DFT results

compound; space group; case; functional; remark; substitutional energy [eV]
SrAl4; I4/mmm, tetragonal; germanium-on-aluminum substitution (4-fold site), 1 out of 20; PET-OMat-S (machine-learned potential); -; -0.03
silicon carbide; P3m1, trigonal; phosphorus-on-silicon substitution (site 3 of 5), 1 out of 20; PET-OMAD-S (machine-learned potential); -; 0.66
Ti2VCN2; P-3m1, trigonal; niobium-on-vanadium substitution, 1 out of 4; DFT (PBE); doubtful; -0.08
alpha-silicon nitride; P31c, trigonal; sulfur-on-nitrogen substitution (site 3 of 4), 1 out of 16; WC; doubtful: it includes the strain energy of another functional's geometry; 5.04
ZrSnSSe3; Cm, monoclinic; tantalum-on-zirconium substitution (site 2 of 2), 1 out of 6; PBE+D3(BJ); -; 1.82
In2Ga2Se3Te; P3m1; Hg substituting for In (site 1 of 2), 1 in 8; rSCAN; doubtful: it includes the strain energy of another functional's geometry; 1.37
Li2CdPd; Fm-3m, cubic; gallium-on-palladium substitution, 1 out of 8; PET-OMat-S (machine-learned potential); -; 0.53
ordered IrSi0.25Ge0.75; R3, rhombohedral; antimony-on-silicon substitution, 1 out of 4; PET-OMat-S (machine-learned potential); -; 1.39
cubic strontium titanate; -; niobium-on-titanium substitution, 1 out of 8; AM05; doubtful: it includes the strain energy of another functional's geometry; 1.03
Ta5NbN3; Cm, monoclinic; oxygen-on-nitrogen substitution (site 2 of 2), 1 out of 9; r2SCAN meta-GGA; doubtful: it includes the strain energy of another functional's geometry; -0.37
Cu3Sn; P63/mmc; In substituting for Sn, 1 in 6; DFT-LDA; doubtful: it includes the strain energy of another functional's geometry; 0.02
MoSiC2; P3m1, trigonal; arsenic-on-carbon substitution (next to 4 Mo), 1 out of 16; DFT-LDA; -; 0.69
cadmium tin phosphide; R3m, rhombohedral; indium-on-cadmium substitution, 1 out of 7; PET-MAD-S 1.6 (machine-learned potential); -; -0.47
Ca3AsCl3; Pm-3m, cubic; oxygen-on-chlorine substitution, 1 out of 12; r2SCAN meta-GGA; -; 1.29
ordered YSc0.5Ga0.5N2; R-3m, rhombohedral; aluminum-on-yttrium substitution, 1 out of 8; DFT (PBEsol); -; 1.62
MgH2O2; -; lithium-on-magnesium substitution in a sheet, 1 out of 7; DFT (PBEsol); -; 4.32
GeSi2N4; P2_1/m, monoclinic; vanadium-on-silicon substitution (site 1 of 2), 1 out of 8; DFT (PBEsol); -; 1.87
ordered Sn0.2Si0.8C; P3m1, trigonal; gallium-on-silicon substitution (site 1 of 4), 1 out of 16; PBE+D3; doubtful: it includes the strain energy of another functional's geometry; 1.86
AlCu; P-1, triclinic; zinc-on-aluminum substitution (next to 5 Al and 6 Cu), 1 out of 15; PET-MAD-S 1.6 (machine-learned potential); -; 0.22
Be3CdO4; Pm; In substituting for Cd, 1 in 4; DFT (PBEsol); -; 0.30
ordered Ta0.5Nb0.5N; P-6m2, hexagonal; carbon-on-nitrogen substitution, 1 out of 24; r2SCAN meta-GGA; -; 1.15
Te5Se; C2, monoclinic; bismuth-on-selenium substitution, 1 out of 6; r2SCAN meta-GGA; doubtful; 0.05
PdSeS; P21/c; Sb substituting for S, 1 in 8; DFT (PBE); doubtful: it includes the strain energy of another functional's geometry; 0.09
Ti3C2Si MAX phase; -; indium-on-silicon substitution, 1 out of 8; DFT (PBE); -; 0.82